Calculated properties

crystal, space group, theory, remark, net magnetic moment [μB/atom]
CaCdNb2O7, Ima2, PBEsol, -, 0.0
Ba4GeO, I4mm, r2SCAN, -, 0.0
Ni4MnRe2As4TeO26, P3, r2SCAN+U+rVV10, the magnetic order is undecided, 0.1
CsHf12RhZn3Bi4, Amm2, r2SCAN+rVV10, -, 0.0
Al4O, P3m1, r2SCAN+rVV10, -, 0.0
MnTi2N3, P-3m1, r2SCAN, -, 0.0
SrFeO4, P21/c, r2SCANh, -, 0.0
hcp Ru, P63/mmc, r2SCAN, -, 0.0